Simulation summary

non-crystalline SiO2 bearing 4.1 fluorine atoms per nm², etch step (*O)3SiF + HF(g) + H2O(g) → (*O)2SiF2 + *OH + H2O(g) (HF breaking the Si-O back bond, with H2O as the proton's relay), Si site, starting coordination 1 F (1.56 Å) + 3 O (1.61, 1.62, 1.64 Å), rupture of the 1.64 Å bond, lateral cell area 1.45 nm²
functional: rev-vdW-DF2//r²SCAN+rVV10
remark: r2SCAN+rVV10 missed its lab check on barriers; one patch of a glass that a learned potential made; one site of one small amorphous model; the surface is metastable, as it has a lower form
activation barrier relative to the adsorbed reactants: 0.81 eV
ΔETS vs. isolated reactants: -0.19 eV
reverse activation barrier with respect to the adsorbed final state: 1.58 eV

(0001) surface of β-Si3N4 covered by 6.0 NH2 and 6.0 NH per nm², reaction N-H* + SbCl3 → N-SbCl2* + HCl (first ligand exchange), 1.50 nm² supercell
functional: ωB97M-V//r²SCAN+rVV10
remark: r2SCAN+rVV10 missed its lab check on barriers; a higher saddle may lie on the way; no saddle was found
activation barrier relative to the adsorbed state: 1.57 eV

amorphous-phase CaMgSi2O6, reaction Ca-O + H2 → Ca-H + H-O of one molecule with one Ca-O bond, at one 2.45 Å bond picked for a low product, with the attacked Ca bonded to 5 O, and the leaving O to 1 Si, 1 Mg and 1 Ca at angles of 98° and 137° to the bond
functional: r²SCAN on r²SCAN+rVV10 geometries
remark: barely checked against measurements; a learned potential made the glass; other bonds change too; probably about 0.2 eV too low, to judge by coupled cluster on molecules; the search is unsure in glasses with a metal; includes the molecule's move from another atom, where it may react more easily
activation barrier ΔE‡ referenced to the molecule's most stable precursor state at the bond: 0.98 eV

Si(111) with a monolayer of Br (one on each outermost Si atom), etch step (*Si)3SiBr + H2O(g) → (*Si)3Si(OH) + HBr(g) (H2O replacing Br), cell area 1.15 nm²
functional: RPBE//r²SCAN+rVV10
remark: r2SCAN+rVV10 missed its lab check on barriers; a higher saddle may lie on the way
activation barrier relative to the adsorbed reactants: 2.07 eV
ΔETS vs. isolated reactants: 2.10 eV
reverse activation barrier with respect to the adsorbed final state: 2.21 eV